DFT results

gaseous Ga(OEt)2, name: diethoxogallium
functional: ωB97X-D3(BJ)
Hirshfeld charge on the Ga atom: 0.44 e
Hirshfeld charge on each ethoxo ligand: -0.22 e
Hirshfeld spin population on the Ga atom: 0.68
Hirshfeld spin population on each ethoxo ligand: 0.16

gaseous GaMe(dmae), name: (2-dimethylaminoethoxo)(methyl)gallium
functional: ωB97X-D3(BJ)
Hirshfeld charge on the Ga atom: 0.25 e
Hirshfeld charge on the methyl ligand: -0.17 e
Hirshfeld charge on the 2-dimethylaminoethoxo ligand: -0.07 e
Hirshfeld spin population on the Ga atom: 0.70
Hirshfeld spin population on the methyl ligand: 0.15
Hirshfeld spin population on the 2-dimethylaminoethoxo ligand: 0.15